Within r²SCAN molecular dynamics, the recoil ejection of SiCl from the surface of Cl-terminated Si0.5Ge0.5(100)-(2×1) (one Cl per dimer atom) (single trajectory, E_recoil = 8.721 eV, SiCl kicked collectively along the outward normal, 2 Si–Si + 1 Si–Ge bonds to the surface, Si depth 2.10 Å below the top atom, cell area 1.22 nm², 0 K) is found to have an attractive force drawing SiCl back to the surface after 10.03 fs of 3.30 eV/Å, an attractive force drawing SiCl back to the surface after 21 fs of 4.47 eV/Å, an attractive force drawing SiCl back to the surface after 35.45 fs of 3.26 eV/Å, an attractive force drawing SiCl back to the surface after 53.68 fs of 1.41 eV/Å, an attractive force drawing SiCl back to the surface after 72.28 fs of 1.11 eV/Å and an attractive force drawing SiCl back to the surface after 94.2 fs of 0.72 eV/Å.